Computed values

Task: estimate the HSE06 ΔSCF on r²SCAN+rVV10 geometries result for a C atom (in C6H15O3Si; bonded to 2 H, O and C; one of 3 alike) of the adsorbed product of the step O-H* + Si(OEt)4 → O-Si(OEt)3* + EtOH on amorphous SiO2 with a surface OH density of 4.1 nm⁻² (adsorbed at a surface density of 0.69 × 10¹⁴ per cm²) (remark: not checked against measurements; one small patch, and a learned potential made the glass; the surface is metastable, as it has a lower form; the product may have lower forms).
Answer: core-level C 1s binding-energy shift (relative to C bonded to 2 H, O and C in gaseous Si(OEt)4) 0.04 eV

Task: estimate the PBEsol ΔSCF on r²SCAN+rVV10 geometries result for a C atom (in C10H24N3W; bonded to 3 H and N; one of 2 alike) of reacted W(NtBu)2(NMe2)2 (split into C10H24N3W (on Ru) and C2H6N (on Ru)) on bare Ru(0001) (coverage 0.63 per nm²) (remark: not checked against measurements; other products may be lower).
Answer: core-level C 1s binding-energy shift (relative to C bonded to 3 H and N in gaseous W(NtBu)2(NMe2)2, after adding the adsorbate-free surface's work function) -0.25 eV